At the r2SCAN+rVV10 level, a free-standing (001) slab of polar orthorhombic (Pca21) Hf0.5Zr0.5O2 with 3 cation layers (polar c axis, alternating Hf/Zr planes, (1×2) surface cell, 1 O²⁻ added to the positive face and as many removed from the negative face per 53 Å²) (remark: not checked against measurements; it may have no barrier to the lower form; only metastable) shows a surface stress along the 5.04 Å cell edge (tensile positive) of -0.27 N/m, a diagonal component of the surface stress tensor perpendicular to the 5.04 Å lattice vector (tension taken as positive) of 0.95 N/m and an abs. shear surface stress (along the 5.04 Å cell axis) of 0.54 N/m.